rev-vdW-DF2 gives the reaction TaHCp2* → TaCp2* + H* on N-terminated ε-TaN(10-11) a dTS(Ta-H), breaking bond of 2.59 Å, an imaginary frequency of the transition state (magnitude, rigid slab) of 486 1/cm, a net adsorbate charge at the transition state from Bader analysis of -0.90 e and a ZPE(TS) − ZPE(reactant state) of -0.09 eV.